Simulation summary

rock-salt GaN, biaxially strained by -3% in the (111) plane by TM -> total energy per atom referenced to zero strain 28.10 meV/atom, mean in-plane normal stress in the tension-positive convention -17.18 GPa
AsGaIn$_3$Sb$_3$ in No. 25 by PET-MAD-S 1.6 (machine-learned potential) -> cell volume per atom 31.6 Å³/atom
YMnAl2 in Cmcm, #63 by DFT-r2SCAN -> net magnetization 0.80 Bohr magnetons per atom
Mn$_2$NbV in No. 65 by DFT-r2SCAN -> DOS within ~0.4 eV of E$_F$ 0.400 states/eV per atom
Ge$_4$S$_2$SeTe in No. 8, pressure: 0.5 GPa by DFT-PBEsol (remark: without LO-TO splitting) -> highest phonon wavenumber at q = 0 (without LO–TO splitting) 257 cm^-1
Ca$_2$LiNSr in No. 123 by DFT-PBEsol -> heat of formation -0.40 eV per atom
C$_5$PbSi$_4$ in No. 82 by PET-OMAD-S (machine-learned potential) -> Hill shear modulus 139.5 GPa, polycrystalline Young's modulus (Hill) 335.4 GPa, elastic stiffness constant C$_{11}$ 339.7 GPa, elastic stiffness constant C$_{12}$ 98.28 GPa, elastic stiffness constant C$_{13}$ 124.0 GPa, elastic stiffness constant C$_{33}$ 315.8 GPa
In$_3$SbSe$_2$ in No. 71, pressure: 0.5 GPa by BLYP -> DOS within ~0.2 eV of E$_F$ 0.356 states/eV per atom
AgCuGa$_2$Se$_2$Te$_2$ in No. 5 by DFT (LDA) -> cell volume per atom 25.1 Å³/atom
Al$_4$As$_4$InSb in No. 44, pressure: 6 GPa by r²SCAN+D4 -> frequency of the lowest Γ-point optical mode (negative values denote imaginary frequencies) 37.30 cm^-1
2H-S$_2$Sn in No. 164, biaxially strained by +0.8% in the (10$\bar{1}$0) plane by BEEF-vdW -> total energy per atom referenced to zero strain 0.560 meV/atom, mean in-plane normal stress in the tension-positive convention 0.482 GPa
As4Te4SeS in P2/m by rVV10 -> heat of formation -0.06 eV per atom